monoclinic (P21/c) Hf0.5Zr0.5O2 with Ta on 6.25% of the cation sites and N on 3.12% of the anion sites (stress-free, one quasi-random Hf15Zr15Ta2O62N2 cell) was studied in LDA (remark: not checked against measurements), where its average high-frequency dielectric constant ε<sub>∞</sub> equals 5.31.